First-principles data

* baddeleyite-type HfO2, substitutional cadmium on the hafnium site (Cd_Hf), net spin moment: 1 μB for charge -1, 0 μB for charge -2: HISS (remark: one charge is never the lowest (negative U); such values missed their lab check) structural relaxation energy of the q = -1 state from the atomic positions of the q = -2 state 1.21 eV, Huang–Rhys factor S for relaxation in charge state -1 from the geometry of charge state -2 38, effective phonon frequency ħΩ for charge state -1 in the -1/-2 configuration coordinate diagram 27 meV, structural relaxation energy of the q = -2 state from the atomic positions of the q = -1 state 1.44 eV, Huang–Rhys factor S for relaxation in charge state -2 from the geometry of charge state -1 43, effective phonon frequency ħΩ for charge state -2 in the -1/-2 configuration coordinate diagram 29 meV